Simulation summary

[r2SCAN meta-GGA] orthorhombic Ti3MoC3 (space group Cmcm, no. 63), (0 0 1) surface, 10.7 Å slab: avg. NN distance rNN = 2.088 Å, vertical distance between the film's topmost and bottommost nuclei = 8.868 Å, shortest nearest-neighbor distance = 2.049 Å
[r2SCAN meta-GGA] PtAuBi2 (space group R-3m), (11-20) surface, 8.0 Å film: avg. NN distance rNN = 2.767 Å, vertical distance between the film's topmost and bottommost nuclei = 6.018 Å, shortest nearest-neighbor distance = 2.709 Å
[rVV10] In2SSeTe (space group Cm), sheet, 1 layer: avg. NN distance rNN = 2.709 Å, thickness excluding van der Waals radii = 6.658 Å, a-axis lattice constant = 4.080 Å, unit-cell parameter b = 7.140 Å
[HSE06 hybrid DFT] tetragonal Mg2Zn3Se5 (space group I-4m2, no. 119), (1 0 0) surface, 6.1 Å slab: avg. NN distance rNN = 2.454 Å, vertical distance between the film's topmost and bottommost nuclei = 4.372 Å, shortest nearest-neighbor distance = 2.407 Å
[HSE06 hybrid DFT] orthorhombic InGaAlP3 (space group Cmc21, no. 36), (1 1 0) surface, 3.9 Å slab: avg. NN distance rNN = 2.325 Å, vertical distance between the film's topmost and bottommost nuclei = 3.215 Å, shortest nearest-neighbor distance = 2.294 Å
[r2SCAN meta-GGA] tetragonal RuRh2Ga3 (space group P4/mmm, no. 123), (1 0 1) surface, 8.5 Å slab: avg. NN distance rNN = 2.495 Å, vertical distance between the film's topmost and bottommost nuclei = 7.351 Å, shortest nearest-neighbor distance = 2.449 Å
[r2SCAN+rVV10] GeSb2Te4 (space group R3m), sheet, 2 layers: avg. NN distance rNN = 2.966 Å, thickness excluding van der Waals radii = 25.20 Å, average interlayer spacing = 14.16 Å
[HSE06 hybrid DFT] orthorhombic Pb2SeTe (space group Pmn21, no. 31), (0 1 0) surface, 12.6 Å slab: avg. NN distance rNN = 2.957 Å, vertical distance between the film's topmost and bottommost nuclei = 9.495 Å, shortest nearest-neighbor distance = 2.845 Å
[r2SCAN meta-GGA] monoclinic Ge3Se4 (space group C2/m, no. 12), (0 1 0) surface, 9.3 Å slab: avg. NN distance rNN = 2.514 Å, vertical distance between the film's topmost and bottommost nuclei = 7.717 Å, shortest nearest-neighbor distance = 2.405 Å
[DFT (PBEsol)] hexagonal RuCoNi2 (space group P-6m2, no. 187), (11-20) surface, 3.8 Å slab: avg. NN distance rNN = 2.331 Å, vertical distance between the film's topmost and bottommost nuclei = 2.409 Å, shortest nearest-neighbor distance = 2.195 Å
[r2SCAN meta-GGA] orthorhombic dirhodium trisulfide (space group Pbcn, no. 60), (0 1 0) surface, 8.9 Å slab: avg. NN distance rNN = 2.290 Å, vertical distance between the film's topmost and bottommost nuclei = 8.315 Å, shortest nearest-neighbor distance = 2.231 Å
[HSE06 hybrid DFT] scheelite-type scandium orthovanadate, (0 0 1) surface, 10.6 Å slab: avg. NN distance rNN = 1.773 Å, vertical distance between the film's topmost and bottommost nuclei = 9.786 Å, shortest nearest-neighbor distance = 1.675 Å